{"compound": "BaAgZnO3", "space_group": "C2/m", "method": "r2SCAN", "volume [Å³ per atom]": 15.0}
{"compound": "GeSi2O2", "space_group": "P2221", "method": "r2SCAN", "volume [Å³ per atom]": 16.6}
{"compound": "LiV2S4", "space_group": "F-43m", "method": "r2SCAN+rVV10", "volume [Å³ per atom]": 17.4}
{"compound": "SrFe4V2O12", "space_group": "R-3", "method": "r2SCAN+U", "volume [Å³ per atom]": 11.7}
{"compound": "AgHf2O3(BO3)", "space_group": "Pc", "method": "r2SCAN", "volume [Å³ per atom]": 11.1}
{"compound": "Ti3C", "space_group": "P63/mcm", "method": "r2SCAN", "volume [Å³ per atom]": 14.7}
{"compound": "In2CrO3", "space_group": "C2/m", "method": "r2SCAN+U", "volume [Å³ per atom]": 19.5}
{"compound": "La2BiS5", "space_group": "P-1", "method": "r2SCAN+rVV10", "volume [Å³ per atom]": 24.9}
{"compound": "La2ScNi2PtC4", "space_group": "Cm", "method": "r2SCAN", "volume [Å³ per atom]": 15.0}
{"compound": "W3Ni", "space_group": "Pbcm", "method": "r2SCAN", "volume [Å³ per atom]": 14.5}
{"compound": "Ni3CuGaGe3", "space_group": "Pm", "method": "r2SCAN+rVV10", "volume [Å³ per atom]": 13.4}
{"compound": "AgVNO5", "space_group": "Cmmm", "method": "r2SCAN+U+rVV10", "volume [Å³ per atom]": 15.3}
{"compound": "YNiHfN3", "space_group": "Imm2", "method": "r2SCAN", "volume [Å³ per atom]": 11.4}
{"compound": "BiGaO3", "space_group": "Cmc21", "method": "r2SCAN+rVV10", "volume [Å³ per atom]": 12.8}
{"compound": "Na4Sr4Ti3GeRu4O24", "space_group": "P-43m", "method": "r2SCAN", "volume [Å³ per atom]": 11.5}
{"compound": "Al2Sn3N4", "space_group": "Pm", "method": "r2SCAN+rVV10", "volume [Å³ per atom]": 15.2}